Within DFT (r2SCAN), B2 MnPd in Pm-3m (-1.2% biaxial strain in the (001) plane) (remark: not the ground state) is found to have a density of 8.839 g/cm³, a mean distance to the nearest neighbour of 2.701 Å, a shortest distance from Pd to its first shell of neighbours of 2.701 Å, a longest distance from Pd to its first shell of neighbours of 2.701 Å and a strain normal to the (001) plane of 3.170 %.